{"formula": "C₁₄H₁₄N₄O₆", "sg": "P1̄", "case": "at 1.5 GPa", "xc": "TPSSh", "theoretical smallest direct gap [eV]": 3.030}
{"formula": "2H-copper aluminum oxide", "sg": "P6₃/mmc", "xc": "MN12-SX", "theoretical smallest direct gap [eV]": 4.043}
{"formula": "magnesium aluminate spinel", "sg": "Fd3̄m", "case": "-1.5% uniaxial strain along [111]", "xc": "GGA-PBEsol", "theoretical smallest direct gap [eV]": 5.205}
{"formula": "CdTe2O5", "sg": "C2/c", "xc": "LDA", "theoretical smallest direct gap [eV]": 2.284}
{"formula": "corundum-type Mg₄Ta₂O₉", "case": "at 3 GPa", "xc": "TPSSh", "theoretical smallest direct gap [eV]": 5.379}
{"formula": "ordered Rb₁.₅K₀.₅ZnPb", "sg": "Pm", "case": "-1.5% biaxial strain in the (001) plane", "xc": "CAM-B3LYP", "theoretical smallest direct gap [eV]": 2.946}
{"formula": "GeClBr", "sg": "C2/m", "case": "at 2 GPa", "xc": "HSE", "theoretical smallest direct gap [eV]": 3.106}
{"formula": "In₂Ga₃Al₂As₇", "sg": "R3m", "case": "on the lattice of In2Ga3Al2P7", "xc": "HSE", "theoretical smallest direct gap [eV]": 1.599}
{"formula": "half-Heusler TiNiGe", "sg": "F-43m", "xc": "SCAN", "theoretical smallest direct gap [eV]": 1.580}
{"formula": "nickel phosphorus trisulfide", "sg": "C2/m", "case": "+3% uniaxial strain along [100]", "measured": "unstrained NiPS3 (monoclinic, C2/m): optical gap 1.6 eV", "xc": "LDA", "theoretical smallest direct gap [eV]": 0.433}
{"formula": "C₄S₆", "sg": "P2₁/c", "case": "at 3 GPa", "xc": "DSH", "theoretical smallest direct gap [eV]": 2.286}
{"formula": "C₁₂H₁₂N₂Te₂", "sg": "P1̄", "case": "+3% uniaxial strain along [001], other dimensions held", "xc": "optB88-vdW", "theoretical smallest direct gap [eV]": 1.311}
{"formula": "C₁₁H₁₃ClN₂O", "sg": "P1̄", "xc": "B3PW91", "theoretical smallest direct gap [eV]": 4.555}
{"formula": "ordered Cu₂Zn₀.₅Cd₀.₅GeSSe₃", "sg": "Cm", "case": "at 4.5 GPa", "xc": "HSE", "theoretical smallest direct gap [eV]": 1.271}
{"formula": "barium tungstate", "sg": "I4₁/amd", "xc": "vdW-DF2", "theoretical smallest direct gap [eV]": 4.243}
{"formula": "PbBiPO₆", "sg": "P312", "case": "on the lattice of BaBiPO6", "xc": "HSE", "theoretical smallest direct gap [eV]": 3.003}